{"compound": "NbCrSe5", "space_group": "P21/m", "method": "DFT-LDA", "remark": "doubtful: it includes the strain energy of another functional's geometry", "formation energy per atom [eV atom⁻¹]": -0.6}